First-principles data

| formula | case | theory | result |
|---|---|---|---|
| gas-phase HfCl4 + In(CH3)3 ligand-exchange product complex before dissociation into Hf(CH3)Cl3 and In(CH3)2Cl | singlet state | ωB97X-D3(BJ) | Hf-Cl bond length (bond that breaks during the reaction) 2.56 angstrom; MBO of the Hf–Cl bond that breaks in the reaction 0.59; In-C bond length (bond that breaks during the reaction) 4.36 angstrom; MBO of the In–C bond that breaks in the reaction 0.00; Hf–C distance (bond formed in the reaction) 2.17 angstrom; Mayer bond order (MBO) of the Hf–C bond created during the reaction 1.15 |
| the gas-phase ligand exchange HfH2Cl2 + SiH4 → HfH3Cl + SiH3Cl | - | ωB97X-D3(BJ) | Hf–Cl bond distance (reacting bond, first reactant) 2.32 angstrom; Mayer bond index for the Hf-Cl bond that reacts in the first reactant 1.15; first reactant's Hirshfeld charge on hafnium 0.69 e; separation between the Si and H atoms of the second reactant's reacting bond 1.48 angstrom; BO_Mayer(Si–H) of the reacting bond in reactant 2 0.96; Hirshfeld partial charge on the Si atom of the second reactant 0.29 e |